First-principles data

amorphous phase of In-Ga-Zn-O with 1:3:2 cation stoichiometry, Ga atom (bonded to 4 O at 1.81 to 1.94 Å), quenched sample no. 3, free of defects
functional: r²SCAN with semicore states
remark: such values missed their lab check; a learned potential made the glass
C_Q (e²qQ/h) of ⁷¹Ga: -19.6 MHz

amorphous In-Ga oxide (In:Ga = 1:1), Ga atom (bonded to 4 O; 3.79 Å from the defect) at interstitial H (charge +1; as a hydroxyl; nearest metals Ga at 2.4 Å, In at 2.6 Å, In at 2.6 Å, In at 2.9 Å and In at 3.2 Å)
functional: DFT-r2SCAN
remark: such values missed their lab check; a learned potential made the glass
C_Q (e²qQ/h) of ⁷¹Ga: -25.1 MHz
asymmetry parameter η of the electric field gradient tensor: 0.61

amorphous In-Ga-Zn oxide (In:Ga:Zn = 4:2:3), Ga atom (bonded to 4 O at 1.79 to 1.94 Å), defect-free, quenched sample 5
functional: HSE06 on r²SCAN geometries
remark: such values missed their lab check; a learned potential made the glass
C_Q (e²qQ/h) of ⁷¹Ga: -24.6 MHz

amorphous InGaZnO4, Ga atom (bonded to 4 O; to 5 O without the defect; 2.88 Å from the defect) at interstitial H (charge -1; as a hydroxyl; nearest metals Zn at 2.2 Å, Zn at 2.4 Å, In at 2.8 Å, Ga at 2.9 Å and Zn at 3.1 Å)
functional: DFT-r2SCAN
remark: such values missed their lab check; a learned potential made the glass; metals trap two of the electrons, and in HSE06 such forms are almost never as stable as charge +1; includes a lasting rearrangement of the glass
C_Q (e²qQ/h) of ⁷¹Ga: 5.6 MHz
asymmetry parameter η of the electric field gradient tensor: 0.78

amorphous phase of In-Ga-Zn-O with 2:1:2 cation stoichiometry, Ga atom (bonded to 4 O; to 5 O without the defect; 2.18 Å from the defect) at an O vacancy holding two H (charge +2; as one H on metal and a hydroxyl; the missing O was bonded to 1 In, 1 Ga and 2 Zn; nearest metals Zn at 1.8 Å, Zn at 2.0 Å, Ga at 2.2 Å, In at 2.9 Å and Zn at 3.3 Å)
functional: LAK on r²SCAN geometries
remark: such values missed their lab check; a learned potential made the glass
C_Q (e²qQ/h) of ⁷¹Ga: 45.6 MHz

amorphous phase of In-Ga-Zn-O with 2:2:1 cation stoichiometry, Ga atom (bonded to 4 O at 1.82 to 1.88 Å) (the lower in coupling of 2 such), quenched sample no. 8, free of defects
functional: r²SCAN with semicore states
remark: such values missed their lab check; a learned potential made the glass
C_Q (e²qQ/h) of ⁷¹Ga: 14.7 MHz

amorphous Ga$_2$O$_3$ (a-Ga$_2$O$_3$), Ga atom (bonded to 4 O; 3.14 Å from the defect) at an O vacancy (charge 0; the missing O was bonded to 3 Ga; nearest metals Ga at 1.6 Å, Ga at 1.6 Å, Ga at 3.0 Å, Ga at 3.1 Å and Ga at 3.8 Å)
functional: LAK on r²SCAN geometries
remark: such values missed their lab check; a learned potential made the glass; the sign means little, as η is near 1
C_Q (e²qQ/h) of ⁷¹Ga: -28.6 MHz

non-crystalline Ga-Zn oxide of metal composition Ga:Zn = 1:1, Ga atom (bonded to 4 O; 2.09 Å from the defect) at an O vacancy holding one H (charge +1; as H on metal; the missing O was bonded to 2 Ga and 1 Zn; nearest metals Zn at 1.9 Å, Ga at 2.1 Å, Ga at 2.2 Å, Ga at 3.2 Å and Zn at 3.2 Å)
functional: DFT-r2SCAN
remark: such values missed their lab check; a learned potential made the glass
C_Q (e²qQ/h) of ⁷¹Ga: 24.3 MHz
asymmetry parameter η of the electric field gradient tensor: 0.58